Calculated properties

PBEsol ΔSCF on r2SCAN+rVV10 geometries predicts that an N atom (in BCl2H5HfN3; bonded to 2 H and Hf) of the adsorbed product of the step Hf-N-H* + BCl3 → Hf-N-BCl2* + HCl (earlier: HfCl4 binds at N-H and loses Cl as HCl, then NH3 replaces the grafted group's Cl with NH2, releasing HCl (three times)) on β-Si3N4 (0001) facet functionalized with NH2 at 6.0/nm² and NH at 6.0/nm² (coverage 0.67 per nm²) (remark: its lab check passed, but had no case like this; the product may have lower forms) has a N 1s binding energy (referenced to the vacuum level of the adsorbate-free surface, calibrated to one measured line) of 400.92 eV and a N 1s CLS relative to the substrate component of 0.37 eV.
r2SCAN+rVV10 predicts that the reaction Si-C + H2 → Si-H + H-C of one molecule with one Si-C bond in hydrogenated amorphous silicon carbide (a-SiC:H, 42 at.% H, Si40C44H60 cell) (at one 1.97 Å bond picked for a low transition state, with the attacked Si bonded to 3 C and 1 Si, and the leaving C to 2 H and 2 Si at angles of 103°, 110° and 130° to the bond) (remark: not checked against measurements; the glass is a bond-switching model) has a relative energy ΔE of the reactant complex (free gas + empty glass = 0) of 0.74 eV.
r2SCAN+rVV10 predicts that atomic N adsorbed on TiN(111), with a full layer of O in the places of the next N (coverage 1.08 per nm²) (remark: an idealized termination; a bond of the surface opens) has a sum of the net atomic Bader charges over the adsorbate of -0.98 e, a Φ(with adsorbate) − Φ(without adsorbate) of -0.74 eV and an adsorbate magnetic moment, Hirshfeld spin analysis, magnitude of 0.00 Bohr magnetons.
PBEsol gives SrCdGe (Pnma) (r2SCAN structure, axes b < a < c) a Sharvin conductance per unit area through the (001) plane of 0.106 ×10¹⁵ S/m², a Sharvin conductance per unit area through the (100) plane of 0.0663 ×10¹⁵ S/m², a Sharvin conductance per unit area through the (010) plane of 0.0954 ×10¹⁵ S/m², a Sharvin conductance per unit area through the (110) plane of 0.0908 ×10¹⁵ S/m², a Sharvin conductance per unit area through the (101) plane of 0.0943 ×10¹⁵ S/m² and a Sharvin conductance per unit area through the (011) plane of 0.0996 ×10¹⁵ S/m².
PBEsol gives wurtzite GaN with 8.33% Gd on the cation sublattice ((0001) film at 0% biaxial strain, one quasi-random Ga44Gd4N48 cell, uniform polarization reversal through the layered hexagonal structure) (remark: the same calculation in r2SCAN+rVV10 missed its lab check; real films switch at far lower fields) an intrinsic coercive field for forward switching, from the steepest slope of the energy path of 39.5 MV/cm and a homogeneous-switching coercive field from the path's steepest slope, backward of 39.5 MV/cm.
CCSD(T)//ωB97X-D3(BJ) predicts that electron-impact cracking of AlClI gas to AlCl⁺ + I + 2e⁻ (remark: not checked against measurements) has a minimum energy thermochemically required for the reaction at 0 K of 10.73 eV.
r2SCAN+rVV10 gives a vacuum-separated Hf0.5Zr0.5O2 (-111) slab containing 5 cation layers and constructed from the monoclinic structure (space group P21/c) (Hf and Zr in alternate planes, with 2 × (O replaced by 2 F) on each face per 44 Å² cell) (remark: not checked against measurements) a mean bond length of F bound to 1 cation (at the face with the lower vacuum level) of 1.93 Å, a mean Bader charge of F bound to 1 cation (at the face with the lower vacuum level) of -0.71 e, a mean M–(μ_2-F) bond distance on the face with the lower vacuum energy level of 2.16 Å, an average Bader charge of F bonded to 2 cations at the surface with the lower vacuum level of -0.75 e, a mean M–(μ_3-F) bond distance on the face with the lower vacuum energy level of 2.22 Å and an average Bader charge of F bonded to 3 cations at the surface with the lower vacuum level of -0.78 e.
r2SCAN+rVV10 gives the reaction Si-O + H2O → Si-OH + H-O of one molecule with one Si-O bond in SiO2 (amorphous, low density) (at one 1.63 Å bond picked as typical, with the attacked Si bonded to 4 O, and the leaving O to 2 Si at an angle of 136° to the bond) (remark: barely checked against measurements; the glass is a bond-switching model; probably about 0.2 eV too low, to judge by coupled cluster on molecules) a transition-state energy relative to the gas-phase molecule and pristine glass of 1.29 eV and a ΔE‡ relative to the molecule's lowest minimum beside the bond of 1.44 eV.
r²SCAN predicts that (Be, Ge)-codoped w-AlN with Be on 12.5% and Ge on 12.5% of cation sites (stress-free, one quasi-random Al36Be6Ge6N48 cell, single domain) (remark: not checked against measurements) has an e33 of 1.21 C/m², an e31 of -0.47 C/m², an e15 of -0.25 C/m² and an e31,f of -0.79 C/m².
PBEsol gives antisite disorder in Al3Ti (I4/mmm) (D022 structure, long-range order parameter 0.50, where 1 is ordered and 0 random) (remark: a cell changed shape, which a film might not allow) a shortest Ti–Ti distance of 2.74 Å, a minimum Ti–Al nearest-neighbor distance of 2.68 Å and a shortest Al–Al distance of 2.66 Å.
ωB97M(2)//PBE0-D3(BJ) predicts that the gas-phase reaction AsH2(SH) → AsH + H2S (remark: not checked against measurements; the products need a change of spin) has a ΔH‡ (298 K), one step of 200.0 kJ/mol.
r2SCAN+rVV10 predicts that MeOH adsorbed on a free monolayer of MoS2 (coverage 0.72 per nm², intact) (remark: not checked against measurements) has an E_ads (negative for stable adsorption) of -0.24 eV.